r2SCAN+rVV10 gives a surface Ga atom (bonded to 4 O, and to N of the adsorbate; 1.0 Å below the adsorbate-free surface's top heavy atom; one of 2 alike) beside intact adsorbed In(NMe2)3 on amorphous InGaZnO4 with 6.9 OH per nm² (coverage 0.86 per nm²) (remark: one small patch, and a learned potential made the glass; the surface is metastable, as it has a lower form) a Ga-O bond length (min) of 1.84 angstrom, a largest bond length d(Ga–O) of 2.02 angstrom and a Ga(surface)-N(adsorbate) bond distance of 2.02 angstrom.